compound, symmetry, method, remark, formation energy referenced to the Pbcn phases of In2O3 and Al2O3 [meV per atom]
ordered Al1.25In0.75O3, "P1, No. 1", PBE+D3(BJ), doubtful: it includes the strain energy of another functional's geometry, 21.55